Simulation summary

crystal; space group; case; functional; out-of-plane strain ε⊥ for the (0001) orientation [%]
MgZn3O4; P3m1; -1% biaxial strain in the (0001) plane; DFT-PBE; 0.950
Sc2GeSb2Se7; P-3m1; -0.75% (0001) biaxial strain; rev-vdW-DF2; 0.577
GaAlAsSb; R3m; +1% (0001) biaxial strain; DFT-PBE; -0.476
WC-type NbN; P-6m2; -0.8% biaxial strain in the (0001) plane; DFT-PBE; 0.283
Hf2ZrS3Se3; P3m1; +0.75% (0001) biaxial strain; r²SCAN+D3(BJ); -0.386
Ti4AlN3 MAX phase; -; +0.8% (0001) biaxial strain; DFT-PBEsol; -0.439
VAsCl; P3m1; +3% (0001) biaxial strain; PBE+D3(BJ); -1.907
GST124 (GeSb2Te4); R-3m; +2.4% (0001) biaxial strain; DFT-PBEsol; -3.364
ScGeSbTe4; R3m; -2% (0001) biaxial strain; r²SCAN+rVV10; 2.063
phenacite-type germanium nitride; -; -1.5% (0001) biaxial strain; DFT-PBE; 0.756
Ge3Si7; R3m; +2% biaxial strain in the (0001) plane; DFT-PBEsol; -0.810
In4Te2SeS; P3m1; +1.5% (0001) biaxial strain; PBE+D3(BJ); -1.174
1T-hafnium disulfide; P-3m1; +1.5% (0001) biaxial strain; PBE+D3(BJ); -0.587
Ag3Cu2In; P-6m2; +1.5% (0001) biaxial strain; DFT-PBE; -1.109
TiSnS4; P-3m1; +2.4% biaxial strain in the (0001) plane; PBE+D3(BJ); -1.641
Cd4MnS5; R3m; -3% (0001) biaxial strain; DFT (LDA); 3.003